Calculated properties

Compound; Symmetry; Method; ρ_calc [g cm⁻³]; Decomposition energy (negative if stable) [meV atom⁻¹]; Atomisation energy per atom [eV per atom]
triclinic Al₈In₃MoSb₁₂; P1; r2SCAN+rVV10; 4.80; 119; 3.32